Simulation summary

With LAK on r2SCAN geometries, we obtain for an O atom (bonded to 2 In and 2 Zn; 3.81 Å from the defect) at an O vacancy holding one H (charge -1; as H on metal; the missing O was bonded to 2 In and 1 Zn; nearest metals In at 1.9 Å, Zn at 2.1 Å, In at 2.2 Å, In at 3.2 Å and Zn at 3.6 Å) in amorphous ternary oxide containing indium and zinc in a mole ratio of 1 to 1 (remark: such values missed their lab check; a learned potential made the glass; the structure isn't a minimum in HSE06; it may ionize in a larger cell; metals trap two of the electrons, and in HSE06 such forms are almost never as stable as charge +1) a ¹⁷O C_Q of -1.46 MHz.

Calculations on amorphous indium zinc oxide (1:3 In:Zn) with one O replaced by Cl (site: O, original first shell: 3 Zn at 1.98/2.03/2.04 Å + 1 In at 2.06 Å) with HISS (remark: a learned potential made the glass; not checked against measurements; one site in one model) yield an energy of the oxygen vacancy filling reaction with half a molecule of Cl2 (defect charge 0 unfilled and +1 filled, Fermi level at the conduction band minimum, negative if favoured) of -1.45 eV and an energy of the oxygen vacancy filling reaction with half a molecule of Cl2 (defect charge +2 unfilled and +1 filled, Fermi level at the conduction band minimum, negative if favoured) of -1.38 eV.

Calculations on the reaction N-H* + HfCl4 → N-HfCl3* + HCl at a full inhibitor layer of butyltrihydroxysilane (bound by Si(nBu)(OH)3 + NH2* → SiC4H11O3* + NH3; 3.4 per nm²) on a-Si3N4 with 4.3 NH2/nm² and 4.3 NH/nm² (1.16 nm² slab cell, gas phase at 10 Pa) with transition-state theory on rev-vdW-DF2//r2SCAN+rVV10 (remark: not checked against measurements; an unconfirmed saddle; its edge-sharing tetrahedra may be unusually reactive; one patch of a glass that a learned potential made; the slab has a lower form; with estimated vibrations) yield a lg(k/s⁻¹) for the reaction starting from the adsorbed state, 250 °C of -8.9.

With rev-vdW-DF2, we obtain for 4-layer WSe2 with AbA CaC AbA BaB stacking (anion positions in capital letters, lowest atomic plane first) (remark: not checked against measurements) a VB edge position relative to E_vac on the upper side of -5.123 eV and a CBM vs. vacuum (top surface) of -4.033 eV.

With LDA, we obtain for an anatase cell of 8 TiO2 units with 1 of its titanium atoms replaced by silicon ((001) film at -2% biaxial strain, space group P2, the ideal anatase cell's axes a ≤ b, single domain at 0 K and fixed strain) (remark: the same calculation in r2SCAN+rVV10 missed its lab check) a mean static relative permittivity of 27.1, a through-thickness static relative permittivity of 23.7, a static k-value in the a direction of 28.8, an εb(0) of 28.8 and a static relative permittivity along the c axis of 23.7.

With HSE06, we obtain for a Ni substitutional on In in monoclinic ordered In0.125Al0.875N (Cm) (ordered alloy, chemical potentials referenced to the elemental phases) (remark: a hybrid suits this metal reservoir poorly; not checked against measurements) a formation energy for EF in the middle of the band gap of 0.72 eV, a ground-state defect charge for EF − EV = Eg/2 of 0.00 e, an E_form at the VBM (q = +1) of 0.59 eV, an E_form at the VBM (q = 0) of 0.72 eV and an E_form at the VBM (q = -1) of 3.00 eV.

With HSE06 ΔSCF on r2SCAN+rVV10 geometries, we obtain for a Si atom (bonded to 3 H and N) of gaseous (diisopropylamino)silane (SiH3(NiPr2)) (gas phase, single molecule) a Si 2p3/2 binding energy (referenced to the vacuum level, calibrated to one measured line) of 106.44 eV and a ΔBE(Si 2p3/2) vs. gas-phase SiH4 (reference Si bonded to 4 H) of -0.66 eV.

With a collision-limit estimate on PBE0-D3(BJ), we obtain for the gas-phase reaction SnH2Et2 → SnHEt2 + H (remark: not checked against measurements) a log₁₀ of the upper-bound high-pressure-limit rate coefficient in s⁻¹ at 200 °C of -16.7, a log₁₀ of the upper-bound high-pressure-limit rate coefficient in s⁻¹ at 300 °C of -10.8 and a log₁₀ of the upper-bound high-pressure-limit rate coefficient in s⁻¹ at 400 °C of -6.7.

Calculations on the Cl⁻ + PCl2⁺ ion-pair channel of gas-phase PCl3 under electron impact with B2GP-PLYP-D3(BJ)//ωB97X-D3(BJ) (remark: not checked against measurements) yield a reaction threshold energy from thermochemistry at 0 K of 8.27 eV.

With RPBE ΔSCF on r2SCAN+rVV10 geometries, we obtain for a Cl atom (in a molecule with no bond to the surface; bonded to 2 F) of intact adsorbed ClF3 on (2×2)-O_hcp/Ru(0001) at θ_O = 0.25 (coverage 0.99 × 10¹⁴ cm⁻²) (remark: not checked against measurements; partly dissociated, with a bond stretched by over 18%; at best metastable, as a reacted form is lower; a charge-transfer final state, so the main line may lie higher) a work-function-corrected Cl 2p3/2 binding energy shift vs. Cl with 3 bonded F neighbours in ClF3 vapour (Φ of the adsorbate-free surface added) of -6.65 eV.

With rev-vdW-DF2, we obtain for the reaction Hf(N(CH3)2)2* + H* → Hf(N(CH3)2)* + HN(CH3)2* on Si-terminated HfSi(210) (axes b < c < a) (remark: this method puts whole depositions too far uphill) a ΔE of reaction with adsorbates at infinite separation of 0.65 eV.

Calculations on SiMe3(NMe2) adsorbed on a free monolayer of MoS2, with one top S in 16 missing (coverage 0.72 × 10¹⁴ cm⁻², molecular state) with r2SCAN+rVV10 yield a surface deformation energy of 0.00 eV, an E_def(adsorbate) of 0.02 eV, an interaction energy (E_int) of the distorted fragments, adsorbate and surface of -0.63 eV and a nonlocal dispersion contribution to the adsorption energy of -0.45 eV.

Calculations on a shorted metal-ferroelectric-metal structure of Pca2_1 HfO2(001) with Ti-terminated TiN(111) as top and bottom electrodes (4 cation planes thick, rock-salt TiN strained to fit the film, abrupt single-domain model, polarization counted from cubic fluorite, at the interface that the polarization points toward) with r2SCAN+rVV10 (remark: not checked against measurements) yield an interplanar distance from the film's interfacial cation layer to the nearest electrode plane of 2.59 Å, a first-layer buckling of the electrode of 0.24 Å, a Bader charge per unit area of the electrode half nearer the interface of 4.08 e/nm², an average Bader charge of the film's outermost O atoms of -1.34 e and a maximum vertical offset Δz of the film's O from its outermost cations (positive toward the electrode) of 1.39 Å.

With LAK on r2SCAN geometries, we obtain for an O atom (bonded to 1 In, 1 Ga and 1 Zn; 3.79 Å from the defect) at interstitial H (charge +1; as a hydroxyl; nearest metals In at 2.5 Å, In at 2.6 Å, Zn at 2.7 Å, In at 2.8 Å and Zn at 2.8 Å) in amorphous In-Ga-Zn-O (In:Ga:Zn = 1:1:2) (remark: such values missed their lab check; a learned potential made the glass) a ¹⁷O C_Q of 4.83 MHz.

With RPBE//r2SCAN+rVV10, we obtain for the etch step (*O)SiF3 + HCl(g) → *OH + SiClF3(g) (HCl breaking the last Si-O back bond; once the site has reacted with 1 HF) on α-quartz SiO2(0001) with 9.7 geminal silanols per nm² (1.44 nm² cell) (remark: not checked against measurements) an adsorption energy of the unreacted molecule (negative = exothermic) of 0.05 eV, a reaction energy from the separated reactants to the separated products of -0.62 eV, an energy of reaction from the isolated reactants to the adsorbed products, without desorption of -0.33 eV and a desorption energy of the product molecule of -0.28 eV.

With RPBE//rev-vdW-DF2, we obtain for the reaction Si(CH3)2(N(CH3)2)* → Si(CH3)(N(CH3)2)* + CH3* on Mo(110) an activation energy (Ea) relative to the adsorbed reactant state of 0.63 eV.

With r2SCAN, we obtain for a Si substitutional on F in rhombohedral yttrium oxyfluoride (R-3m) (remark: this charge state isn't settled) a minimum Si–O interatomic distance in charge state -1 of 1.92 Å, a Δr(Si) from the lattice site, q = -1 of 1.73 Å, a minimum Si–Y interatomic distance in charge state -2 of 2.54 Å, a Δr(Si) from the lattice site, q = -2 of 0.27 Å, a minimum Si–Y interatomic distance in charge state -3 of 2.53 Å and a Δr(Si) from the lattice site, q = -3 of 1.54 Å.

Calculations on substitutional C on the Sn site in freestanding 1T-SnS2 monolayer with rev-vdW-DF2 (remark: such values missed their lab check) yield a (0/-1) level relative to the valence band maximum of 1.86 eV, a (0/-1) level's depth below the conduction band minimum of -0.37 eV, a vacuum-referenced (0/-1) charge transition level of -5.09 eV, a (-1/-2) level relative to the valence band maximum of 2.16 eV, a (-1/-2) level's depth below the conduction band minimum of -0.67 eV and a vacuum-referenced (-1/-2) charge transition level of -4.79 eV.

Calculations on aqueous-phase [Fe(NH3)6]2+ (quintet complex with an octahedral structure) with B3LYP-D4/C-PCM with no outer waters yield a highest harmonic frequency of 3568 1/cm.

With r2SCAN+rVV10 on rev-vdW-DF2 geometries, we obtain for an ordered monolayer of the carboxylic acid C9H18O2 (R-COOH → RCOO* + H*, R = octyl, H* on a surface anion) on bare anatase TiO2(101) (remark: not checked against measurements; a small difference, which magnifies errors; at one density or more, protons moved, so the layer isn't quite the equation's product) a differential reaction energy per molecule from 2.58 to 3.45 molecules/nm² (negative = favorable) of -1.8 eV and a differential reaction energy per molecule from 3.45 to 5.17 molecules/nm² (negative = favorable) of -1.8 eV.

With r2SCAN+rVV10, we obtain for free-standing GeO2 in the rutile structure (P42/mnm, (100) slab, thickness = 6 cation layers) (bare surfaces) (remark: not checked against measurements) a surface stress f along the 2.88 Å cell axis (f > 0 for tension) of 6.09 N/m, a surface stress perpendicular to the 2.88 Å cell edge (tensile positive) of -0.75 N/m and an absolute value of the shear surface stress τxy with x parallel to the 2.88 Å lattice vector of 0.00 N/m.

Calculations on a C vacancy near the interface of SiO2 on 4H-SiC(1-100) (4-fold Si-coordinated site in 4H-SiC, 5.6 Å away from interface 1) with HISS (remark: one site in one model; not converged with the cell's size; an unsure charge correction; the same calculation in HSE06 missed its lab check) yield a trap energy ET − EV for the 0/-3 transition, with EV of 4H-SiC of 2.80 eV and a trap energy ET − EV for the -3/-4 transition, with EV of 4H-SiC of 3.01 eV.

With rev-vdW-DF2, we obtain for an ordered monolayer of the thiol C10H5F17S (R-SH → RS* + ½ H2, R = 1H,1H,2H,2H-perfluorodecyl) on clean W(110) single-crystal surface (packing density 2.36 molecules/nm², 1 per supercell) a number of gauche dihedrals in the tail chains of 0 per cell, an average number of bonds formed with the substrate of 3 per molecule and an average S(molecule)–W(surface) bond distance of 2.47 Å.

Calculations on Mn on Ga's site in β-Ga2O3 (C2/m) (charge 0, spin 2, on the Ga site with 6 O at a mean 2.00 Å, about C1 symmetry, nucleus: Mn with 6 O at 1.92 to 2.21 Å, part of the defect and with the most spin) with r2SCAN on HSE06 geometries yield a net spin within the atom's Voronoi cell of 3.726 electrons.